Simulation summary

## gas-phase reaction Zr(NMe2)3(OtBu) → Zr(NMe2)2(OtBu) + NMe2
a collision-limit estimate on CCSD(T)//PBE0-D3(BJ) results
remark: not checked against measurements
log10 of an upper bound on the high-pressure rate constant in s⁻¹ (200 °C): -20.7
log10 of an upper bound on the high-pressure rate constant in s⁻¹ (300 °C): -13.6
log10 of an upper bound on the high-pressure rate constant in s⁻¹ (400 °C): -8.6